Simulation summary

RPBE on rescaled r2SCAN geometries predicts that a free-standing 0.59 nm thick (001) film of TaAs in I41md (4 atomic layers, unlike faces with the top one Ta-terminated, with 8.4 O atoms/nm² adsorbed in an ordered layer on the top face, 300 K, current along the less conductive in-plane <100> axis) (remark: not checked against measurements) has a ballistic conductance per width (Fermi level shifted by -0.2 eV) of 2.96 G₀/nm, a ballistic conductance per width (Fermi level shifted by -0.1 eV) of 2.81 G₀/nm, a ballistic conductance per width (Fermi level shifted by +0.1 eV) of 2.96 G₀/nm and a ballistic conductance per width (Fermi level shifted by +0.2 eV) of 3.11 G₀/nm.
binary-encounter-Bethe (BEB) theory on G0W0 levels//ωB97X-D3(BJ) gives gaseous 4-FC6H4NH2 (name: 4-fluoroaniline) (remark: this method missed its lab check) a peak total electron-impact ionization cross section of 17.0 Å².
optB88-vdW//rev-vdW-DF2 gives Al(C2H5)2Cl adsorbed on Al-terminated NiAl(100) (remark: the same calculation in rev-vdW-DF2 missed its lab check on binding energies; some starts fell apart, so it may be short-lived) a harmonic free energy of adsorption at 10 Pa (200 °C) of -0.79 eV, a harmonic free energy of adsorption at 10 Pa (300 °C) of -0.51 eV and a harmonic free energy of adsorption at 10 Pa (400 °C) of -0.24 eV.
HSE gives Ir at the Mg position (Ir_Mg) in ordered Mg0.5Zn0.5Se in P-4m2, tetragonal (chemically ordered alloy) a distance from the Ir atom to its nearest neighbour, Se (charge +2) of 2.38 Å, a displacement of the Ir atom from the lattice site (charge +2) of 0.02 Å, a distance from the Ir atom to its nearest neighbour, Se (charge +1) of 2.42 Å, a displacement of the Ir atom from the lattice site (charge +1) of 0.02 Å, a distance from the Ir atom to its nearest neighbour, Se (charge -1) of 2.43 Å and a displacement of the Ir atom from the lattice site (charge -1) of 0.41 Å.
transition-state theory with Eckart tunneling on r2SCAN-D4//ωB97X-D3(BJ) predicts that the bimolecular gas-phase insertion step SiCl2 + Nb(CH3)3Cl2 → Nb(SiCl2CH3)(CH3)2Cl2 (remark: the same calculation in ωB97M-V missed its lab check on rates; a lower saddle may exist; may be far slower at low pressure) has a log10 of the rate constant in cm³ molecule⁻¹ s⁻¹ (100 °C, high-pressure limit) of -17.5, a log10 of the rate constant in cm³ molecule⁻¹ s⁻¹ (200 °C, high-pressure limit) of -16.9, a log10 of the rate constant in cm³ molecule⁻¹ s⁻¹ (300 °C, high-pressure limit) of -16.5 and a log10 of the rate constant in cm³ molecule⁻¹ s⁻¹ (400 °C, high-pressure limit) of -16.2.
HSE gives the Li-Fe pair (Li_Ga–Fe_Ga) in wurtzite GaN in P63mc, hexagonal (charge -1, spin 3, about Cs symmetry, nucleus: N with 1 Fe at 1.88 Å, 2 Ga at 1.90 Å and 1 Li at 2.00 Å, 1.88 Å from the atom with the most spin) (remark: a state with opposed spins is lower; not HSE06's ground state) a net p spin on the atom (in its PAW sphere) of 0.177 electrons.
HISS gives N on Si's site with added H near the interface of nitrided SiO2 on Si(001) (4.2 Å into the Si from interface 1) (remark: one site in one model; not checked against measurements) a binding energy (positive if bound) relative to a free H atom (charge 0 before and after) of 3.26 eV, a binding energy (positive if bound) relative to a free H atom (Fermi level at the VBM of Si) of 3.21 eV, a binding energy (positive if bound) relative to a free H atom (Fermi level at mid-gap of Si) of 3.26 eV and a binding energy (positive if bound) relative to a free H atom (Fermi level at the CBM of Si) of 3.10 eV.
PBEsol on r2SCAN+rVV10 geometries predicts that a VN(001)/P4mm-BaTiO3(001)/VN(001) capacitor under short-circuit boundary conditions (16 cation planes thick, ending in TiO2 below and BaO above, rock-salt VN strained to fit the film, abrupt single-domain model, polarized away from the top interface) (remark: the same calculation in HSE06 missed its lab check; carriers spilled into the film in r2SCAN+rVV10, so barriers and fields reflect a pinned band edge, not the interface) has an electron barrier (interface that the polarization points away from) of -0.43 eV, an electron barrier (interface that the polarization points toward) of -0.11 eV, a hole barrier (interface that the polarization points away from) of 2.26 eV and a hole barrier (interface that the polarization points toward) of 1.94 eV.
r2SCAN molecular dynamics gives the recoil ejection of SiBr from the surface of Br-terminated Si(100)-(2×1) (one Br per dimer atom) (17.36 eV of recoil energy imparted along the outward normal to the entire SiBr moiety, attached via 3 Si–Si bonds with its Si lying 2.10 Å beneath the topmost atom, 1.18 nm² simulation cell, 0 K, single run) a force pulling the SiBr back (at 9.39 fs) of 3.37 eV/Å, a force pulling the SiBr back (at 19.23 fs) of 4.62 eV/Å, a force pulling the SiBr back (at 29.38 fs) of 4.08 eV/Å, a force pulling the SiBr back (at 39.95 fs) of 1.94 eV/Å, a force pulling the SiBr back (at 52.88 fs) of 1.58 eV/Å and a force pulling the SiBr back (at 64.61 fs) of 1.48 eV/Å.
transition-state theory with Eckart tunneling on ωB97M-V//ωB97X-D3(BJ) gives the exchange reaction SiH2I2(g) + Al(C2H5)3(g) → SiH2ICH2CH3(g) + Al(C2H5)2I(g) (remark: not checked against measurements) a log10 of the rate constant in cm³ molecule⁻¹ s⁻¹ (100 °C, high-pressure limit) of -24.1, a log10 of the rate constant in cm³ molecule⁻¹ s⁻¹ (200 °C, high-pressure limit) of -22.5, a log10 of the rate constant in cm³ molecule⁻¹ s⁻¹ (300 °C, high-pressure limit) of -21.3 and a log10 of the rate constant in cm³ molecule⁻¹ s⁻¹ (400 °C, high-pressure limit) of -20.5.
RPBE//rev-vdW-DF2 predicts that the reaction Ru(EtCp)2* → Ru(cyclo[C(CHCH3)CHCHCHCH])(EtCp)* + H* on Al-terminated RuAl(100) precovered with 4.3 C2H5 per nm² (supercell area of 1.61 nm²) has an energy of the transition state relative to the gas-phase reactant of 3.78 eV and an energy of the transition state less that on the clean surface, both relative to the gas of 1.95 eV.
RPBE on r2SCAN geometries predicts that one impact of a neutral 5 eV F atom on adsorbate-free TiN(100) (incident along the normal, aimed at a point 0.1 Å from the highest Ti atom, on a line that passes 0.10 Å from Ti 0.2 Å below the top and 0.10 Å from N 2.2 Å below the top, slab at 0 K, at the moment of the greatest force on the projectile) (remark: not checked against measurements; one trajectory, not a mean) has a potential energy (relative to the slab at rest and the projectile far away) of 4.60 eV.
transition-state theory with Eckart tunneling on PW6B95-D3(BJ)//ωB97X-D3(BJ) gives the gas-phase protolysis Rh(EtCp)(chd) + PH3 → Rh(PH2)(chd) + EtCpH (EtCpH: 1-ethylcyclopentadiene, chd: 1,3-cyclohexadiene) (remark: the same calculation in ωB97M-V missed its lab check on rates) a log10 of the rate constant in cm³ molecule⁻¹ s⁻¹ (100 °C, high-pressure limit) of -31.1, a log10 of the rate constant in cm³ molecule⁻¹ s⁻¹ (200 °C, high-pressure limit) of -27.3, a log10 of the rate constant in cm³ molecule⁻¹ s⁻¹ (300 °C, high-pressure limit) of -24.9 and a log10 of the rate constant in cm³ molecule⁻¹ s⁻¹ (400 °C, high-pressure limit) of -23.2.
GGA-PBEsol gives Zn migration by the interstitial mechanism in cubic Sc2O3 in Ia-3 (path: the lowest for long-range travel, charge +2) (remark: not checked against measurements) a lowest principal value of the saddle's elastic dipole less the ground state's orientation average (positive if it expands the crystal) of -1.5 eV, a middle principal value of the saddle's elastic dipole less the ground state's orientation average (positive if it expands the crystal) of 8.4 eV and a highest principal value of the saddle's elastic dipole less the ground state's orientation average (positive if it expands the crystal) of 10.1 eV.
r2SCAN+rVV10//rev-vdW-DF2 predicts that the reaction ScCp2Cl* → ScCp2* + Cl* on Al/Sc-terminated Al3Sc(111) precovered with 10.3 H per nm² (supercell area of 2.03 nm²) (remark: the same calculation in rev-vdW-DF2 missed its lab check on clean surfaces' barriers; any barrier to entering the layer is left out) has an energy of the transition state relative to the gas-phase reactant of -0.46 eV.
HSE06 on r2SCAN geometries gives a Zn atom (bonded to 4 O; 3.77 Å from the defect) at an O vacancy holding two H (charge +2; as one H on metal and a hydroxyl; the missing O was bonded to 4 Zn; nearest metals Zn at 1.9 Å, Zn at 1.9 Å, Zn at 2.3 Å, Zn at 2.9 Å and Zn at 3.1 Å) in amorphous Ga-Zn oxide (Ga:Zn = 1:5) (remark: such values missed their lab check; a learned potential made the glass; the sign means little, as η is near 1) a quadrupole coupling C_Q of ⁶⁷Zn of 18.6 MHz.
HSE06 ΔSCF on r2SCAN+rVV10 geometries predicts that a surface O atom (bonded to H and Si, and to Al of the adsorbate; level with the adsorbate-free surface's top heavy atom) beside the adsorbed product of the step O-AlMe(OiPr)* → O-AlHMe* + Me2C=O (earlier: AlMe2(OiPr) monomer binds at O-H and loses Me as CH4) on (101)-oriented α-cristobalite SiO2 with a single-silanol surface concentration of 4.9 × 10¹⁴ cm⁻² (coverage = 0.61/nm2) (remark: its lab check passed, but had no case like this; the product may have lower forms) has a core-level O 1s binding energy (from the vacuum level of the adsorbate-free surface, calibrated to one measured line) of 540.01 eV and a core-level O 1s binding-energy shift (relative to the substrate's own line) of 2.06 eV.
PBEsol on HSE06 geometries gives the vacancy-Zn pair (Va_O–Zn_Al) in sapphire (Al2O3) (charge +2, spin 1/2, about C1 symmetry, nucleus: O with 4 Al at 1.87 to 1.96 Å, 3.77 Å from the atom with the most spin) an isotropic ¹⁷O hyperfine coupling a of -2.88 MHz, an axial ¹⁷O hyperfine coupling b (A∥ = a + 2b) of -4.72 MHz, a quadrupole coupling eQVzz/h of ¹⁷O of 2.30 MHz and a net spin on the atom (in its Voronoi cell) of 0.029 electrons.
harmonic transition-state theory on RPBE//rev-vdW-DF2 predicts that the reaction Pt(CH3)3(Cp)* → Pt(cyclo[CCHCHCHCH])(CH3)3* + H* on Si-terminated PtSi(011) (axes b < a < c) precovered with 5.7 I per nm² (supercell area of 1.58 nm²) (remark: the surface itself rearranges; the layer rearranges into a higher form than its reference, and a lower one may exist; may be too fast, as any rise to the separated fragments isn't counted; the reactant is unbound in this method, so this means little) has a log10 of the forward rate constant in s⁻¹ (200 °C) of -23.4, a log10 of the forward rate constant in s⁻¹ (300 °C) of -17.3 and a log10 of the forward rate constant in s⁻¹ (400 °C) of -13.0.
LAK on r2SCAN geometries predicts that an In atom (bonded to 6 O; 3.83 Å from the defect) at interstitial H (charge -1; as H on metal; nearest metals Zn at 1.7 Å, In at 1.9 Å, Zn at 2.2 Å, Zn at 3.3 Å and In at 3.5 Å) in a-In–Ga–Zn–O with cation ratio In:Ga:Zn = 5:1:6 (remark: such values missed their lab check, which had only other elements; a learned potential made the glass; usually not the lowest form at this charge) has a quadrupole coupling C_Q of ¹¹⁵In of -201 MHz.
ωB97M-V//ωB97X-D3(BJ) predicts that the reactant complex of the gas-phase protolysis NbH3Cp2 + HCl → NbH2Cp2Cl + H2 (2S+1 = 1) (remark: not checked against measurements) has an enthalpy at 298 K relative to the separated reactants of -27.0 kJ/mol.
binary-encounter-Bethe (BEB) theory on G0W0 levels//ωB97X-D3(BJ) predicts that gaseous Se(OH)(OiPr) (name: hydroxo(isopropoxo)selenium) (remark: not checked against measurements) has a total electron-impact ionization cross section at 70 eV of 16.5 Å², a total electron-impact ionization cross section at 100 eV of 16.1 Å², a total electron-impact ionization cross section at 200 eV of 12.9 Å², a total electron-impact ionization cross section at 500 eV of 7.64 Å² and a total electron-impact ionization cross section at 1000 eV of 4.64 Å².
ωB97X-D3(BJ) gives the gas-phase silylation Co(CH2CHCH2)(CO)3 + Si2Cl6 → Co(SiCl3)(CO)3 + SiCl3CH2CHCH2 a Co-C distance (reacting bond in the first reactant) of 1.99 Å, a Co-C Mayer bond order (reacting bond in the first reactant) of 1.93, a Hirshfeld charge on the Co in the first reactant of -0.02 e, a Si-Si distance (reacting bond in the second reactant) of 2.31 Å, a Si-Si Mayer bond order (reacting bond in the second reactant) of 0.90 and a Hirshfeld charge on the Si at the reaction site in the second reactant of 0.24 e.
r²SCAN predicts that an O atom (bonded to 3 In and 1 Ga; 3.00 Å from the defect) at an O vacancy (charge 0; the missing O was bonded to 2 In and 1 Ga; nearest metals In at 1.5 Å, In at 1.8 Å, Ga at 2.2 Å, In at 3.6 Å and Ga at 3.7 Å) in a-In–Ga–Zn–O with cation ratio In:Ga:Zn = 3:2:1 (remark: not checked against measurements; a learned potential made the glass; the structure isn't a minimum in HSE06; with the core hole its sign may differ) has an initial-state O 1s binding-energy shift (relative to its element's mean in the defect-free film) of 0.64 eV and an initial-state O 1s binding-energy shift (relative to the same atom without the defect) of 0.00 eV.